ZnGa₂SnN₄ (space group I4̄2m) was studied in TASK, where its effective mass of electrons equals 0.15 m₀.
Within r²SCAN, Na₂InGaS₄ (space group I4̄2m) is found to have a hole effective mass m_h* harmonically averaged over directions of 1.409 m₀.
Within HSE06, Zr₃VP₄ (space group P3m1) is found to have a K_0 of 152 GPa.
Within DD-r2SCANH, Li₂KInCl₆ (space group R3̄) is found to have a calculated minimum direct band gap of 7.685 eV.
Within AM05, Cu₄Zn₂SiGeSe₅S₃ (space group P1) (remark: doubtful: it includes the strain energy of another functional's geometry) is found to have an excess enthalpy over a mechanical mixture of P1 Cu₄Zn₂Si₂Se₅S₃ and P1 Cu₄Zn₂Ge₂Se₅S₃ of -0.741 meV per atom.
Within QSGW, rhombohedral KNbO₃ (space group R3m) is found to have a calculated minimum direct band gap of 5.758 eV.
Experiment gives unstrained Bi2Se3 (R-3m) a = 4.14, c = 28.59 Å. Experiment gives unstrained Bi2Se3 (tetradymite, R-3m) a density of 7.51 g/cm³. rhombohedral Bi2Se3 (space group R-3m) (-4.5% uniaxial strain along [0001]) was studied in r2SCAN+D3(BJ), where its length of lattice vector a equals 4.184 Å, its lattice parameter c equals 27.95 Å, its crystallographic density D_x equals 7.697 g/cc, its nearest-neighbor distance averaged over all atoms equals 2.895 Å, its shortest Bi–X distance (X in the first shell) equals 2.853 Å and its maximum first-shell bond length around bismuth equals 3.065 Å.
Cd₅ZnS₃Se₃ (space group R3) was studied in MACE-MPA-0 (machine-learned potential), where its K_0 equals 46 GPa.
Mg₂CoO₃ (space group P3̄m1) was studied in r²SCAN, where its ω_max(Γ) of the simulation cell equals 639.0 cm⁻¹ and its highest spin magnetic moment among all atomic sites equals 2.635 μ_B.
Within PET-MAD-S 1.6 (machine-learned potential), Y₃ScAl₄Ge₄ (space group Cm) is found to have a shear modulus (VRH average) of 54.53 GPa, a polycrystalline Young's modulus (Hill) of 134.4 GPa, an ω_max(Γ) of the simulation cell of 319.8 cm⁻¹, an excess enthalpy over a mechanical mixture of Cmcm ScAlGe and Cmcm YAlGe of 10.25 meV per atom, an isotropic Poisson ratio (VRH) of 0.232 and a polycrystalline P-wave velocity of 5.603 km s⁻¹.
SnPtGe (space group F4̄3m) was studied in PBEsol (remark: without LO-TO splitting), where its highest-frequency Γ mode without LO–TO splitting equals 160 cm⁻¹.
hexagonal Pd2Ge (space group P-62m) was studied in HSE06, where its lowest Γ-point phonon frequency excluding acoustic modes (imaginary reported as negative) equals 57.07 cm⁻¹.
Within HSE06, Lu4Se5S (space group P-1) (remark: doubtful: it includes the strain energy of another functional's geometry) is found to have a formation energy of -2.1 eV/atom.
stannite Cu2ZnGeS4 (space group I-42m) (-1.5% biaxial strain in the (001) plane, other dimensions held) was studied in PBEsol, where its E_strained − E_unstrained equals 4.959 meV per atom and its mean in-plane stress σ_∥ (positive = tensile) equals -3.015 GPa.
When ZnMoO4 (wolframite, P2/c) at ambient pressure is measured, the band gap is 3.22 eV. ZnMoO₄ (space group I4₁/a) (under 8 GPa pressure) was studied in B1WC, where its calculated bandgap energy equals 2.7 eV.
Within SevenNet-0 (machine-learned potential), Ti2Rh4SiGe (space group Cmmm) is found to have a formation energy of -0.9 eV/atom.